DFT results

amorphous Ga-Zn oxide (Ga:Zn = 1:2), Zn atom (bonded to 4 O; 3.36 Å from the defect) at an O vacancy holding one H (charge +1; as H on metal; the missing O was bonded to 1 Ga and 2 Zn; nearest metals Ga at 1.8 Å, Zn at 1.9 Å, Zn at 2.6 Å, Zn at 3.4 Å and Ga at 3.4 Å) by HSE06 on r2SCAN geometries (remark: such values missed their lab check; a learned potential made the glass) -> ⁶⁷Zn C_Q 26.0 MHz
amorphous ternary oxide containing gallium and zinc in a mole ratio of 1 to 5, Zn atom (bonded to 4 O; 3.57 Å from the defect) at an O vacancy (charge 0; the missing O was bonded to 1 Ga and 2 Zn; nearest metals Ga at 1.5 Å, Zn at 1.5 Å, Zn at 2.2 Å, Zn at 3.2 Å and Zn at 3.6 Å) by DFT-r2SCAN (remark: such values missed their lab check; a learned potential made the glass) -> ⁶⁷Zn C_Q 18.8 MHz, quadrupole asymmetry parameter η 0.25